ScLaO3 (R-3c) (pressure: 4 GPa) was studied in DFT-PBEsol, where its electron effective mass m* equals 1.02 m0.
Within DFT (LDA), FeNi2 (Cmmm) is found to have a D(E) averaged from about 0.4 eV below to about 0.4 eV above E_F of 0.954 states/eV per atom, a spin polarisation of the electronic states near the Fermi level of -57.77 % and a highest spin moment of any atom of 2.676 Bohr magnetons.
Pb2TiSnO6 (Pmm2) (-1.5% biaxial strain in the (001) plane) was studied in DFT (LDA), where its calculated E_g equals 1.9 eV.
ZrVW (Imma) was studied in DFT-PBE, where its a-axis lattice constant equals 5.310 angstrom, its b-axis length equals 5.325 angstrom, its lattice parameter c equals 7.479 angstrom, its ρ equals 10.24 g/cc and its mean nearest-neighbour distance equals 2.802 angstrom.
Within DFT-PBE, ZrNbMo2Si4 (Pmmm) is found to have a D(E) averaged from about 0.2 eV below to about 0.2 eV above E_F of 0.567 states/eV per atom.
Within GFN1-xTB (tight binding), Mo3WS8 (Imm2) (+3% isotropic strain within the (010) plane) is found to have an electron effective mass m* of 0.73 m0.
Within MACE-MPA-0 (machine-learned potential), AlInPAs (Pmm2) (-0.75% isotropic strain within the (001) plane) is found to have a mean atomic volume of 25 Å3/atom.
Within DFT-PBEsol, Mn5Co3 (Im-3m) (remark: doubtful) is found to have a D(E) averaged from about 0.2 eV below to about 0.2 eV above E_F of 0.765 states/eV per atom, a spin polarisation of the electronic states near the Fermi level of 59.88 % and a highest spin moment of any atom of 2.706 Bohr magnetons.